{"compound": "Hg4TeSeS2 (103) surface", "space_group": "I-42m", "method": "r2SCAN+rVV10", "surface energy per unit area [J/m²]": 0.3}
{"compound": "Hf5Al2C3 (hafnium aluminum carbide)", "space_group": "R-3m", "method": "DFT-PBEsol", "enthalpy of formation [eV per atom]": -0.8}
{"compound": "MgRh2Sn", "space_group": "Fm-3m", "method": "r2SCAN, with independent particles", "optical constant k of the film at 248 nm": 1.95, "index of refraction of the film at 248 nm": 2.01}
{"compound": "LiNbO3-type MgTiO3", "measured": "MgTiO3 (R-3): band gap = 3.7 eV (298 K)", "method": "DFT-HSE06", "calculated bandgap [eV]": 5.1}
{"compound": "Zr4Zn2O (zirconium zinc oxide)", "space_group": "C2/m", "method": "r2SCAN with the coupling to phonons", "γ (r2SCAN) [mJ/(mol K²)]": 26.49}
{"compound": "Ag2GeS3", "space_group": "Cmc2_1", "method": "DFT-HSE06", "net magnetic moment μ [μB per atom]": 0.0}
{"compound": "Ba3TaSb3O", "space_group": "Pnma", "method": "r2SCAN+rVV10", "K0 [GPa]": 25}
{"compound": "MgFeGaO4 (magnesium iron gallium oxide)", "space_group": "P4_122", "method": "DFT-r2SCAN", "average volume per atom [Å^3/atom]": 10}
{"compound": "1T-PtTe2", "measured": "density = 10.16 g/cm³ (moncheite)", "method": "rev-vdW-DF2", "mass per unit volume [g/cm3]": 9.93, "E_compound − E_competing phases [meV/atom]": -72, "N(EF) [per eV per atom]": 0.46}
{"compound": "Ti3W2MoB4 (titanium tungsten molybdenum boride)", "space_group": "Amm2", "system": "spin-orbit: if heavy", "method": "the Boltzmann equation for a metal (on r2SCAN's electron-phonon coupling, with PBEsol's spin-orbit correction)", "resistivity due to electron-phonon scattering at 300 K [μΩ cm]": 12.94, "r2SCAN electron-phonon resistivity at 300 K in the lowest-resistivity direction, including any SOC correction [μΩ cm]": 8.76, "r2SCAN electrical resistivity anisotropy ratio (max/min, including any SOC correction)": 1.95, "electron MFP at 300 K (r²SCAN, incl. SOC correction if any) [nm]": 14.9, "electron Drude lifetime τD at T = 300 K from r2SCAN, with spin–orbit correction if any [fs]": 24.8, "electrical resistivity of a square nanowire 8 nm wide at 300 K (r2SCAN, with any SOC correction) [μΩ cm]": 24.9}
{"compound": "ordered CdSe0.2S0.8", "space_group": "P2_1", "system": "carriers: electrons", "method": "DFT-HSE06", "HSE06 electron effective mass along the lightest direction [m_0]": 0.16, "largest principal electron effective mass (HSE06) [m_0]": 0.17, "assured DOS mass md* for electrons from HSE06 [m_0]": 0.16, "electron Fermi-surface complexity factor calculated with the HSE06 hybrid functional": 1, "assured Nv*K* for electrons (HSE06)": 1, "minimum vertical separation between the two lowest conduction bands near the CBM (HSE06) [eV]": 1.54}
{"compound": "AlCrO3 (aluminum chromium oxide)", "space_group": "C2/c", "method": "r2SCAN+U", "enthalpy of formation [eV per atom]": -2.8}